Calculated properties

Task: estimate the DFT (r2SCAN) result for an O atom (bonded to 2 In and 2 Ga; 3.68 Å from the defect) at interstitial H (charge +1; as a hydroxyl; nearest metals Ga at 2.4 Å, Ga at 2.5 Å, In at 2.5 Å, In at 2.6 Å and Ga at 3.1 Å) in amorphous oxide of In and Ga in the atomic ratio 1:1 (remark: not checked against measurements; a learned potential made the glass; without the cell's charged background, about 0.2 eV higher per unit of positive charge; with the core hole its sign may differ).
Answer: initial-state O 1s binding-energy shift (relative to its element's mean in the defect-free film) 0.01 eV and initial-state O 1s binding-energy shift (relative to the same atom without the defect) 0.04 eV

Q: What does PBE0-D3(BJ) give for the gas-phase reaction Al(CH3CH(CH3)O)(N(CH3)2)2 → AlH(N(CH3)2)2 + CH3C(CH3)O (remark: the same calculation in ωB97M-V missed its lab check on main-group barriers; the saddle lies below the separated products)?
A: The activation enthalpy at 298 K (one step) is 146.4 kJ/mol and the activation entropy at 298 K and 1 bar (one step) is -1 J/(mol K).